Calculated properties

Q: What does r2SCAN give for CuCoTi$_{2}$ in P2$_{1}$/m, No. 11?
A: The DOS within ~0.2 eV of E$_{F}$ is 0.988 states/eV per atom.

Task: estimate the PBE result for FePd in Pm$\bar{3}$m, No. 221 (on the lattice of CoFe).
Answer: DOS within ~0.2 eV of E$_{F}$ 1.274 states/eV per atom, ⟨v$_{F}$⟩ 3.159 10⁵ m/s, spin polarization near E$_{F}$ -82.44 % and maximum atom-resolved spin moment 2.807 μ_B
When unstrained FePd (P4/mmm) is measured, the ordered moment is 2.9 μB (for Fe, neutron diffraction).